Computed values

Formula; Space group; System; Functional; Result; experiment
Ga3Hg2Cu3Ge4Te16; P-4; -; phonons at Γ and the response to a field (r²SCAN); "low-frequency dielectric constant used as input to AMSET 15.1; effective polar phonon frequency in energy units 12 meV"; -
ZrMg4N4; P-1; -; r2SCAN; magnetic moment 0.00 μB per atom; -
Mn2BaNHTe2; Imm2; -; r2SCAN; formation energy -0.86 eV atom⁻¹; -
Ti4Zr5; P6/mmm; -; r2SCAN; "mass density 5.73 g/cm³; energy above the convex hull of competing phases 50 meV/atom; cohesive energy (E_coh) 5.19 eV atom⁻¹; DOS at the Fermi level 0.83 per eV per atom"; -
KSi2P3; C2/c; -; HSE06; calculated energy band gap 1.67 eV; -
In4CdAg3; I4/mmm; -; r²SCAN+rVV10; volume per atom 20.8 Å^3/atom; -
MgZr4N6; C2/m; -; r2SCAN; calculated energy band gap 0.69 eV; -
TlSbSiO5; R-3; -; r²SCAN+rVV10; "shear elastic modulus 28 GPa; Young's modulus 69 GPa"; -
IrRhSe3; P2_1/c; -; r²SCAN+rVV10; volume per atom 18.5 Å^3/atom; -
Bi2SrO4; C2/m; -; HSE06; magnetic moment 0.00 μB per atom; -
BaNbF7; P21/m; gap: HSE06, wavelength: 589, thickness: 500; r²SCAN+rVV10 with independent particles and HSE06's gap, at 589 nm; "refractive index at 589 nm (for photon energies below the direct gap) 1.62; Δn at 589 nm (for hν < direct Eg) 0.015"; -
LuS2(111) slab; P4/nmm; -; r²SCAN+rVV10; γ_surf 0.71 J m-2; -
MoO3; R3; gap: G0W0; G0W0@r²SCAN; calculated G0W0 direct quasiparticle gap 4.28 eV; -
IrO3; R-3c; -; r2SCAN; K0 131 GPa; -
Sc3O4; Cmcm; -; r2SCAN; 300 K resistivity of 8-nm-wide square nanowires calculated with the r²SCAN functional 39.4 μΩ cm; -
BeZrC; P6_3/mmc; -; r2SCAN; volume per atom 10.4 Å^3/atom; -
CdAgBS3; Cc; -; r²SCAN+rVV10; formation energy -0.47 eV atom⁻¹; -
BaRb2GeTe4; P2_12_12_1; -; HSE06; calculated energy band gap 1.87 eV; -
Al4GaZn3; P3m1; -; r2SCAN; formation energy 0.04 eV atom⁻¹; -
AgPt9CsGeAs2; Amm2; -; r2SCAN; "mass density 13.92 g/cm³; energy above the convex hull of competing phases 16 meV/atom; cohesive energy (E_coh) 4.91 eV atom⁻¹; DOS at the Fermi level 0.41 per eV per atom"; -
W15Te6Se10S14; P-6; gap: HSE06, wavelength: 589, thickness: 500; r²SCAN+rVV10 with independent particles and HSE06's gap, where absorption reaches 1 per μm; photon energy at which the absorption coefficient reaches 1 μm⁻¹ 1.08 eV; -
Y4BS3; I4/mmm; spin-orbit: if heavy; phonons alone in r²SCAN, at 300 K; "ρph(300 K) from r2SCAN with any SOC correction 26.13 μΩ cm; electron mean free path λ at 300 K (r2SCAN, with any SOC correction) 10.8 nm"; -
delafossite AlCuO2; R-3m; temperature: 300, grain: 20; r2SCAN; "phonon thermal conductivity κph in the direction where it is highest, from the Boltzmann equation with r2SCAN at 300 K 76.08 W/m-K; isotropic average of the lattice thermal conductivity tensor at 300 K without isotopic disorder (phonon Boltzmann equation, r2SCAN meta-GGA) 63.86 W/m-K; four-phonon contribution to the total scattering rate of heat-carrying phonons at 300 K (BTE, r2SCAN) 8.7 %; mean free path above which phonons carry half of the heat at 300 K (Boltzmann transport, r²SCAN) 84.1 nm; c-axis κ_lat at 300 K from first-principles Boltzmann transport (r²SCAN) 76.08 W/m-K"; thermal conductivity 3.5 W/(m K) (delafossite, 298 K, bulk material)
RuSc2Ge; F-43m; -; HSE06; formation energy -0.63 eV atom⁻¹; -
Sc2MgO4(311) slab; Fd-3m; -; r2SCAN; γ_surf 1.63 J m-2; -
Cu4AlSi; Amm2; pair: Al Si; a learned potential, in random cells that it relaxed and DFT didn't; MLIP ordering energy (MLIP-relaxed cells, no DFT relaxation) 4 meV/atom; -
W8Cr3Fe3N16; R-3m; -; r2SCAN; "mass density 11.06 g/cm³; energy above the convex hull of competing phases -8 meV/atom; cohesive energy (E_coh) 6.06 eV atom⁻¹; DOS at the Fermi level 0.14 per eV per atom"; -
PdK2; I4/mmm; -; Boltzmann transport with scattering in proportion to the density of states (r²SCAN's bands fitted to HSE06's, with spin-orbit coupling); "Seebeck coefficient α (no doping, 600 K, 1/τ ∝ DOS) -9 μV K⁻¹; Seebeck coefficient at 600 K and an electron concentration of 10²⁰ cm⁻³ with a scattering rate proportional to the density of states -11 μV K⁻¹; Seebeck coefficient at 600 K and a hole concentration of 10²⁰ cm⁻³ (scattering rate proportional to the DOS) -7 μV K⁻¹"; -
InAl3Sb4; P3m1; -; r²SCAN+rVV10; "mass density 4.65 g/cm³; energy above the convex hull of competing phases 20 meV/atom; cohesive energy (E_coh) 3.34 eV atom⁻¹"; -
Zr2CTe; R-3m; -; PBEsol; magnetic moment 0.00 μB per atom; -
sulvanite-type Cu3VTe4; P-43m; temperature: 600, bands: hse06, carriers: electrons, doping: 19; phonons at Γ and the response to a field (r²SCAN); "low-frequency dielectric constant used as input to AMSET 10.8; effective polar phonon frequency in energy units 13 meV"; -
ZnRh2; R-3m; -; rev-vdW-DF2; calculated energy band gap 0.00 eV; -